Calculated properties

Task: estimate the r²SCAN on r²SCAN+rVV10 geometries result for a free-standing (011) slab of polar orthorhombic (Pca21) ZrO2 with 8 cation layers (bulk P ∥ c, clean slab) (remark: not checked against measurements).
Answer: energy of the crystal that it was cut from relative to the bulk monoclinic (P21/c) phase 50.0 meV per cation

Task: estimate the HSE06 on r²SCAN+rVV10 geometries result for a free-standing (011) slab of polar orthorhombic (Pca21) Hf0.5Zr0.5O2 with 8 cation layers (clean slab, c as the polar axis, Hf layers alternating with Zr layers) (remark: not checked against measurements).
Answer: energy of the crystal that it was cut from relative to the bulk monoclinic (P21/c) phase 66.5 meV per cation